Simulation summary

Q: What does DFT-r2SCAN give for V<sub>4</sub>NiZn (P4/mmm)?
A: The density is 7.110 g/cm^3, the mean nearest-neighbour distance is 2.508 Å and the mean nearest-neighbour (NN) distance of vanadium for a coordination number of 12 is 2.643 Å.

Task: estimate the DFT-PBEsol result for LiCaCoH<sub>6</sub> (F-43m) ((110) biaxial strain, ε = +1%) (remark: without LO-TO splitting).
Answer: highest phonon wavenumber at q = 0 (without LO–TO splitting) 1884 cm-1

Q: What does DFT-r2SCAN give for NaBaSeF (P4/nmm)?
A: The calculated minimum direct band gap is 3.442 eV.

Q: What does HISS give for La<sub>2</sub>Ni<sub>3</sub>Ga (P-6m2)?
A: The density of states N(E) averaged over approximately E<sub>F</sub> ± 0.2 eV is 0.523 states/eV per atom.